Calculated properties

formula	method	remark	result
V(100)/monolayer Bi₂Te₃ contact	r2SCAN+rVV10 with HSE06 band edges	the sheet didn't stay whole; this method failed a lab check: a barrier's change between two contacts, against spectra	barrier height ΦBp 1.13 eV
Al₂O₃ with a NbSi metal gate	r2SCAN with HSE06 band edges	a learned potential made the glass; doubtful	barrier height ΦBp 4.26 eV
In₀.₅Y₀.₅O₀.₉₁N₀.₃₉/4H-SiC	r2SCAN with hybrid band edges	a learned potential made the glass	ΔEv (barrier for holes) 1.04 eV
HfO₂ with a Nb₃Al metal gate	r2SCAN with HSE06 band edges	a learned potential made the glass; doubtful	barrier height ΦBp 4.17 eV
Ho₀.₆Si₀.₄O₁.₇/4H-SiC	r2SCAN with hybrid band edges	a learned potential made the glass; 4f levels left out	ΔEv (barrier for holes) 2.44 eV
Al₂O₃ with a HfTl metal gate	r2SCAN with HSE06 band edges	a learned potential made the glass; doubtful	barrier height ΦBp 4.46 eV
HfO₂ with a Tc₃Ir metal gate	r2SCAN with HSE06 band edges	a learned potential made the glass; doubtful	barrier height ΦBp 3.71 eV
Hf₀.₇Ta₀.₃O₁.₃₁N₀.₅₆/GaN	r2SCAN with hybrid band edges	a learned potential made the glass	ΔEv (barrier for holes) -0.0220 eV
Tb₂O₃/4H-SiC	r2SCAN with hybrid band edges	a learned potential made the glass; 4f levels left out	ΔEv (barrier for holes) 2.43 eV
ZrO₂ with a SnSr metal gate	r2SCAN with HSE06 band edges	a learned potential made the glass; doubtful	barrier height ΦBp 4.35 eV
Sc₀.₆Sn₀.₄O₁.₇/4H-SiC	r2SCAN with hybrid band edges	a learned potential made the glass	ΔEv (barrier for holes) 1.91 eV
Zn₀.₈Si₀.₂O₁.₂/GaN	r2SCAN with hybrid band edges	a learned potential made the glass	ΔEv (barrier for holes) 0.822 eV
monolayer Bi2Se3 on Tl(0001)	r2SCAN+rVV10 with HSE06 band edges	this method failed a lab check: a barrier's change between two contacts, against spectra	barrier height ΦBp 1.82 eV
Hf₀.₆La₀.₄O₁.₈/GaN	r2SCAN with hybrid band edges	a learned potential made the glass	ΔEv (barrier for holes) 0.952 eV
Hf3In on amorphous SiO2	r2SCAN with HSE06 band edges	a learned potential made the glass; doubtful	barrier height ΦBp 5.14 eV
Au3Ta on amorphous SiO2	r2SCAN with HSE06 band edges	a learned potential made the glass; doubtful	barrier height ΦBp 4.65 eV